Calculated properties

compound & symmetry & case & functional & remark & result \\
\hline
HfCoGe2 & P4/nmm & Sc substituting for Hf, 1 in 8 & rev-vdW-DF2 & doubtful: it includes the strain energy of another functional's geometry & substitution energy E_sub -0.30 eV \\
PrTeCl & P4/nmm & (100) surface plane, 6.6 Å film & PET-OMat-S (machine-learned potential) & - & surface energy 0.33 J m-2 \\
zinc molybdate & P2/c & (110) surface plane, 7.2 Å film & HISS & - & ionization potential 9.72 eV \\
Al3B3N3SbP2 & P31m & - & RPA@r²SCAN & - & formation energy referenced to the P3m1 phases of AlBNP and AlBNSb 2.592 meV/atom \\
CsRb2Au3As2 & R-3m & Ag atom occupying an Au lattice site, 1 in 12 & GAM & - & calculated largest spacing between adjacent energy levels near the Fermi level 1.250 eV; calculated energy separation between the highest filled and lowest empty states 1.250 eV \\
HfZr4PtS12 & C2/m & - & rev-vdW-DF2 & - & direction-averaged hole mass m_h (harmonic mean) 0.880 mₑ; formation energy referenced to the P-31m phases of Zr2PtS6 and HfZr2S6 4.836 meV/atom \\
Mg2RuGa3 & R-3m & neutral Ga-on-Ru antisite, 24-atom cell, from the pure elements & TPSS & doubtful: it includes the strain energy of another functional's geometry & energy of formation 1.91 eV \\
calcium nitride fluoride & Fd-3m & (001) surface plane, 9.9 Å film & r²SCAN+D3(BJ) & - & calculated E_gap 1.61 eV \\